First-principles data

HSEsol gives Rb2PdI6 (space group I4/m) a magnetic moment per atom of 0.0 μ_B/atom. r2SCAN+rVV10 predicts that Pb2Cu(OH)4Cl2 (space group P4mm) has a magnetic moment per atom of 0.0 μ_B/atom. rev-vdW-DF2 gives TiBr3 (space group Pm-3m, cubic) a magnetic moment per atom of 0.2 μ_B/atom. r2SCAN+U predicts that NaSrFeIrO6 (space group R3) has a magnetic moment per atom of 0.0 μ_B/atom.